r²SCAN on HSE06 geometries predicts that In on Hf's site next to Ta on Hf's site in monoclinic HfO2 (space group P21/c) (charge -1, spin 1/2, about C1 symmetry, nucleus: Ta with 7 O at 2.01 to 2.23 Å, part of the defect and with the most spin) (remark: transition-metal guests' couplings missed their lab check; the orbital term is left out, and may be large; the isotropic part lacks core polarization; in a test radical the isotropic part was over 25% off the all-electron value) has an axial ¹⁸¹Ta hyperfine coupling b (A∥ = a + 2b) of 67.4 MHz.
r²SCAN+rVV10 predicts that a gain peak (mostly the antisymmetric deformation of CH3 bonded to N) in the infrared difference spectrum (after less before, reacting groups only, field normal to the surface, 20 cm-1 line width) of the step O-SiMe3* + Sn(NMe2)4 → O-Sn(NMe2)3* + SiMe3(NMe2) (earlier: SiMe3(NMe2) binds at O-H and loses NMe2 as HNMe2) on OH-terminated α-cristobalite SiO2(101) with 4.9 single Si-OH groups per nm² (supercell cross-section 1.6 nm²) (remark: such values missed their lab check in r2SCAN+rVV10; the product may have lower forms) has a harmonic wavenumber of 1486 cm-1.